RPBE predicts that NbRuP(210) surface (Pnma) has a ΔE_ads of undissociated N2 at the RPBE level of -0.41 eV. RPBE gives the (010) surface of NdNiAl2 (Cmcm) a ΔE_ads of undissociated N2 at the RPBE level of -0.62 eV.